formula  symmetry  case  method  remark  result
Ruddlesden–Popper Sr₃Ti₂O₇  -  -  r2SCAN+SOC  -  m_h* (harmonic average over directions) 1.422 m₀
InGa2Al3P6  Cm  +0.8% uniaxial strain along [001]  DFT-PBEsol  -  m_h* (harmonic average over directions) 0.276 m₀; strain energy 0.332 meV per atom; axial stress under uniaxial loading (tensile positive) 0.667 GPa
MgCd₄Zn₃O₈  Pm  -1.2% uniaxial strain along [001]  DFT-PBEsol  doubtful: the gap is so narrow that the bands may be inverted  m_h* (harmonic average over directions) 0.211 m₀
GaB4N5  R3m  +2% biaxial strain in the (10-10) plane  DFT-PBEsol  -  m_h* (harmonic average over directions) 0.877 m₀; strain energy 13.07 meV per atom; half-trace of the in-plane stress tensor (compression negative) 15.06 GPa